Simulation summary

Task: estimate the HSE06@PBE result for HfZrS4 [P-4m2].
Answer: calculated bandgap energy 1.78 eV

Q: What does GGA-PBE give for SiSn [Imm2]?
A: The mean atomic volume is 27.8 Å³ per atom.

Q: What does r²SCAN give for AgNiPd2 [F-43m] (at p = 10 GPa)?
A: The net magnetization is 0.29 μB per atom.

Task: estimate the PBEsol+SOC result for Ru2AsS [Pmm2] (at p = 15 GPa).
Answer: density of states within about 0.2 eV of the Fermi energy 0.520 states/eV per atom and mean Fermi velocity ⟨v_F⟩ 3.751 10⁵ m/s

Q: What does rSCAN give for NbVO4 [Cmmm]?
A: The net magnetization is 0.32 μB per atom.

Q: What does LAK give for InAl2As2Sb [Cm]?
A: The electron effective mass is 0.10 m_e.

Task: estimate the GLLB-SC result for W2Mo2Se5Te3 [P3m1].
Answer: electron effective mass 0.66 m_e

Q: What does GGA-PBE give for NiAs-type rhodium monotelluride?
A: The calculated bandgap energy is 0.00 eV.

Task: estimate the HSE result for MnSe [R-3m] (at 6 GPa).
Answer: largest local magnetic moment (spin contribution) 4.374 μ_B

Task: estimate the r²SCAN result for MoW2Nb [P2/m] (ε_biax = +1% in the (001) plane).
Answer: longest Mo bond length in the first coordination shell 2.791 angstrom and strain component in the direction normal to (001) -0.898 %

Task: estimate the PBEsol+U result for RbNiCl3 [P63/mmc].
Answer: net magnetization 0.40 μB per atom

Q: What does GGA-PBE give for Al3Cu5 [P-6m2]?
A: The density of states within about 0.2 eV of the Fermi energy is 0.251 states/eV per atom.

Task: estimate the GGA-PBEsol result for WPbBa2O6 [I4/m].
Answer: enthalpy of formation -2.37 eV/atom

Q: What does DFT-LDA give for Pb2Co3 [R-3m]?
A: The mean atomic volume is 15.6 Å³ per atom.

Task: estimate the PET-OMat-S (machine-learned potential) result for NiIrTi2Si4 [Pm].
Answer: enthalpy of formation -0.46 eV/atom

Task: estimate the PET-OMat-S (machine-learned potential) result for Al5Cr [R-3c].
Answer: c44 76.10 GPa